Within SevenNet-0 (machine-learned potential), FeGaSi2 (Cmcm) is found to have a G_H of 40.19 GPa, a VRH-averaged elastic modulus E of 111.0 GPa, an isotropic Poisson ratio (VRH) of 0.381, a speed of sound (longitudinal, polycrystalline) of 6.053 km s⁻¹, a v_t (polycrystal) of 2.656 km s⁻¹ and an elastic Debye temperature θ_D of 377.4 K.
Within PET-MAD-S 1.6+D3(BJ) (machine-learned potential), AsFCl₂ (Cm) (remark: doubtful: it relaxed to a cell whose proportions differ from the given one's by over 8%) is found to have a G_H of 3.75 GPa, a VRH-averaged elastic modulus E of 9.67 GPa and an isotropic Poisson ratio (VRH) of 0.290.
ordered Mg₀.₅Zn₀.₅S₀.₂₅Se₀.₅Te₀.₂₅ (Amm2) was studied in MACE-MPA-0 (machine-learned potential), where its G_H equals 18.12 GPa, its VRH-averaged elastic modulus E equals 48.01 GPa, its isotropic Poisson ratio (VRH) equals 0.325, its speed of sound (longitudinal, polycrystalline) equals 4.199 km s⁻¹, its v_t (polycrystal) equals 2.140 km s⁻¹ and its elastic Debye temperature θ_D equals 240.8 K.
ZrNi4Au4 (I4/mmm) was studied in PET-OMat-S (machine-learned potential), where its G_H equals 49.13 GPa, its VRH-averaged elastic modulus E equals 133.9 GPa, its elastic constant C11 equals 250.9 GPa, its elastic constant C12 equals 97.82 GPa, its elastic constant C13 equals 138.5 GPa and its elastic constant C33 equals 213.2 GPa.
Au₈Ag (I4/mmm) was studied in PET-OMAD-S (machine-learned potential), where its G_H equals 22.12 GPa, its VRH-averaged elastic modulus E equals 63.30 GPa, its elastic constant C11 equals 189.7 GPa, its elastic constant C12 equals 128.4 GPa, its elastic constant C13 equals 142.0 GPa and its elastic constant C33 equals 172.7 GPa.
Within MACE-MPA-0 (machine-learned potential), rock-salt LaS (Fm-3m) (on the lattice of ThS) is found to have a G_H of 47.25 GPa, a VRH-averaged elastic modulus E of 124.6 GPa, an elastic constant C11 of 265.4 GPa, an elastic constant C12 of 38.46 GPa, an elastic constant C44 of 23.81 GPa and an isotropic Poisson ratio (VRH) of 0.318.
Within MACE-MPA-0 (machine-learned potential), Pb₂Ge₃C (P3m1) is found to have a G_H of 12.25 GPa, a VRH-averaged elastic modulus E of 33.37 GPa, an elastic constant C11 of 66.77 GPa, an elastic constant C12 of 32.91 GPa, an elastic constant C13 of 22.83 GPa and an elastic constant C33 of 72.97 GPa.
Within PET-OMat-S (machine-learned potential), ordered BaZn₀.₅Cd₀.₅ (Imm2) is found to have a G_H of 7.96 GPa, a VRH-averaged elastic modulus E of 20.81 GPa, an isotropic Poisson ratio (VRH) of 0.307, a speed of sound (longitudinal, polycrystalline) of 2.330 km s⁻¹, a v_t (polycrystal) of 1.229 km s⁻¹ and an elastic Debye temperature θ_D of 124.3 K.
Within r²SCAN, MgCd₃Zn₂Te₆ (P3m1) is found to have a G_H of 16.05 GPa, a VRH-averaged elastic modulus E of 42.72 GPa, an elastic constant C11 of 63.38 GPa, an elastic constant C12 of 32.20 GPa and an elastic constant C13 of 27.06 GPa.
MoFe₂AuN (P4/mmm) was studied in PET-OMat-S (machine-learned potential), where its G_H equals 69.34 GPa, its VRH-averaged elastic modulus E equals 184.1 GPa, its elastic constant C11 equals 244.0 GPa, its elastic constant C12 equals 149.1 GPa, its elastic constant C13 equals 104.8 GPa and its elastic constant C33 equals 419.7 GPa.
CoAuIn (Imma) was studied in PET-OMat-S (machine-learned potential), where its G_H equals 43.00 GPa, its VRH-averaged elastic modulus E equals 112.0 GPa, its isotropic Poisson ratio (VRH) equals 0.302, its speed of sound (longitudinal, polycrystalline) equals 3.730 km s⁻¹, its v_t (polycrystal) equals 1.986 km s⁻¹ and its elastic Debye temperature θ_D equals 248.4 K.
Within PET-OMat-S (machine-learned potential), NbCoCu₄ (F4̄3m) is found to have a G_H of 62.67 GPa, a VRH-averaged elastic modulus E of 166.7 GPa, an elastic constant C11 of 262.8 GPa, an elastic constant C12 of 114.1 GPa, an elastic constant C44 of 55.90 GPa and an isotropic Poisson ratio (VRH) of 0.330.